Simulation summary

Calculations on a (100)-oriented ordered Cd₀.₄Hg₀.₄Zn₀.₂Te surface (I4̄m2) (6.8 Å film) with r2SCAN yield a surface energy σ of 0.24 J/m2.
With AM05, we obtain for Sn substituting for Ge (next to 6 Cu and 3 Rh) in CuRhGe (P-62m) (1 in 9) a N(E) within ~0.4 eV of E_F of 0.284 states/eV per atom.
Calculations on a (100)-oriented high-pressure UO₃ surface (10.4 Å film) with PBEsol yield an E_vac − E_VBM of 7.04 eV.
Calculations on In₂Ta₂CO₇ (P1) (far pair) with LC-ωPBE yield a calculated gap between the highest occupied and lowest unoccupied levels of 6.234 eV.
Calculations on a (100)-oriented ordered Mg₀.₄Cd₀.₆S₀.₈Se₀.₂ surface (Imm2) (8.2 Å film) with PBEsol yield a surface energy σ of 0.48 J/m2.
With HSEsol, we obtain for a (101̄0)-oriented Ti₇Ni₃ surface (P6₃mc) (13.5 Å film) a calculated energy band gap of 0.00 eV.
Calculations on substitutional Br on the Cl site in AcSCl (F4̄3m) (1 in 16) with r2SCAN yield a unit-cell edge length a of 7.071 angstrom, an average of the 4 shortest interatomic distances from the doping site of 3.127 angstrom and a ΔV/V (per-atom volumes) of 0.492 %.
Calculations on the (101) surface of Ti2MoGe2 (P4/mbm) (12.3 Å film) with HSE12 yield a N(E) within ~0.2 eV of E_F of 0.339 states/eV per atom.
Calculations on Mn₄PdPtNi₆ (C2/m) with PBEsol (remark: doubtful: it relaxed to a cell whose proportions differ from the given one's by over 8%) yield a ΔH_f of -0.08 eV atom⁻¹.
In experiments on undoped MgSiO3 (enstatite, Pbca), the band gap is 8.8 eV (300 K, normal-incidence specular reflectance). With HSE06, we obtain for substitutional C on the O site (4-fold site) in HP-clinoenstatite MgSiO₃ (4.17% C) a calculated widest gap in the density of states around E_F of 3.563 eV, a calculated gap between the highest occupied and lowest unoccupied levels of 3.563 eV, a total magnetic moment per cell of 2 Bohr magnetons and a largest local spin magnetic moment μ_spin of 0.964 Bohr magnetons.
With PBEsol, we obtain for a (010)-oriented Ba₂SiO₄ surface (P2₁/m) (11.4 Å film) a calculated min. direct gap of 3.717 eV.
With PBEsol, we obtain for a (101̄0)-oriented GdCuCd surface (P6̄2m) (19.2 Å film) a N(E) within ~0.2 eV of E_F of 1.169 states/eV per atom, a spin polarization P close to the Fermi level of -21.04 % and a largest local spin magnetic moment μ_spin of 7.084 Bohr magnetons.
With HISS, we obtain for a (100)-oriented Co₂Pt₂Cu₃ surface (C2/m) (10.2 Å film) (remark: doubtful: it includes the strain energy of another functional's geometry) a surface energy σ of 1.89 J/m2.
Calculations on Ti₃AlO (Cmcm) with HSE06 (remark: doubtful: it includes the strain energy of another functional's geometry) yield a ΔH_f of -1.33 eV atom⁻¹.
Calculations on Cu₈TiPt₂ (Cm) with r2SCAN yield an average nearest-neighbor distance around Ti (CN = 12) of 2.620 angstrom and an average nearest-neighbor distance around Pt (CN = 12) of 2.619 angstrom.
Calculations on a neutral Ga-on-Hf antisite in Hf₂MoGa₅ (I4/mmm) (32-atom cell, from the pure elements) with r²SCAN+SOC (remark: doubtful: it includes the strain energy of another functional's geometry) yield an E_form of 1.89 eV.